Calculated properties

1. Cl-covered Au(111) at a coverage of 10.3 Cl atoms/nm², starting from the clean surface, surface area of 0.87 nm² per cell: r2SCAN+rVV10 (remark: a rebuilt layer, which a real surface needn't reach; from a provisional projection) mean ICOHP for Cl-Au pairs where the added Cl binds to 2 Au -1.59 eV, mean ICOBI per Cl–Au bond, added Cl with 2 Au neighbors 0.26